Simulation summary

HSE06 hybrid DFT run on corundum (Al2O3), La-vacancy pair (LaAl–VO), charge +1, spin 1/2, about C1 symmetry, nucleus: Al with 5 O at 1.81 to 1.96 Å, with the most spin (remark: the isotropic part lacks core polarization) finished: smallest-magnitude principal value of the ²⁷Al hyperfine tensor = 221 MHz, intermediate-magnitude principal value of the ²⁷Al hyperfine tensor = 221 MHz, principal ²⁷Al hyperfine coupling of largest magnitude = 276 MHz